Within r2SCAN, potassium aluminium molybdate in P4̄ is found to have a density of 2.55 g/cm³ and a cohesive energy of 5.51 eV/atom. Measurements on KAlMo2O8 (P-3m1) find a density of 3.4 g/cm³ (X-ray density).
Within r2SCAN+rVV10, AlNa₃As₂ in Ibam is found to have a density of 2.88 g/cm³, an energy above competing phases of -40 meV/atom and a cohesive energy of 2.86 eV/atom. As measured, AlNa3As2 (Ibam) has a density of 2.8 g/cm³ (orthorhombic, calculated from lattice parameters, X-ray).